HSE gives V_O near the interface of orthorhombic Hf0.5Zr0.5O2 with its (100) face on amorphous Al2O3 (0.8 Å into the orthorhombic Hf0.5Zr0.5O2 from interface 1, at a site bonded to 1 Al + 1 Hf + 1 Zr) (remark: one site in one model; this method missed its lab check) a vertical +1 → 0 transition level above the valence band maximum of orthorhombic Hf0.5Zr0.5O2 of 5.71 eV, an ionic relaxation energy in charge state 0 after a vertical transition from charge state +1 of 1.08 eV, a vertical 0 → +1 transition level above the valence band maximum of orthorhombic Hf0.5Zr0.5O2 of 3.34 eV, an ionic relaxation energy in charge state +1 after a vertical transition from charge state 0 of 1.30 eV and a total mass-weighted displacement, +1/0 of 3.9 amu^½ Å.